DFT results

Calculations on the titanium/Cd2SeTe(110) metal-semiconductor junction with r2SCAN with HSE06 band edges (remark: this method failed a lab check: a barrier's change between two contacts on one III–V crystal; this method failed a lab check: a barrier's change between two nitrides or other such compounds on Si or Ge) yield an n-type SBH of -0.46 eV and a p-type SBH of 1.55 eV.